DFT results

## scandium(III) sulfide (Sc<sub>2</sub>S<sub>3</sub>), Bi-on-S substitution (Bi<sub>S</sub>) (3-fold site) in a sheet, site fraction 1/21
DFT (LDA) results
total spin magnetic moment of the cell: 1 Bohr magnetons
maximum local spin moment: 0.546 Bohr magnetons

## InCo [P6/mmm, #191], (10-10)-oriented surface, 10.4 Å thick layer
PBEsol+DMFT results
largest paramagnetic-state d-shell local moment at long times: 1.267 Bohr magnetons
max. instantaneous d moment: 1.679 Bohr magnetons
quasiparticle mass enhancement: 2.770